P-containing symmetric tilt CSL boundary Σ13 (510)[001] in fcc-Cu, substituting for Cu, 3.07 solute atoms per nm² by r²SCAN -> closest P-Cu approach 2.27 Å, Bader charge on the phosphorus solute -0.53 e, GB expansion along the plane normal, referenced to the clean GB -0.03 Å